Simulation summary

HfO2 (space group Pca2_1, No. 29), silicon–carbon defect pair (SiHf–CO), charge state +4, 4-fold coordinated O site, C1 symmetry | RPBE at r2SCAN's lattice | average distance between the defect C atom and 2 neighboring O atoms 1.285 Å | average distance between the defect Si atom and 2 neighboring O atoms 1.676 Å
TMS-functionalized amorphous SiO2 with 2.1 O-TMS groups/nm² and 2.1 OH groups/nm², etch step (*O)3Si(OSi(CH3)3) + HF(g) + HF(g) → (*O)2SiF(OSi(CH3)3) + *OH + HF(g) (HF breaking the Si-O back bond, with a second HF as the proton's relay), scission of the 1.66 Å bond at the Si with starting Si-O bonds of 1.60, 1.60, 1.66 and 1.66 Å, in-plane cell area 1.45 nm² | r2SCAN+rVV10 (remark: one patch of a glass that a learned potential made; one site of one small amorphous model; the reference surface relaxed to a lower form) | lower bound on the imaginary frequency of the transition state 436 cm⁻¹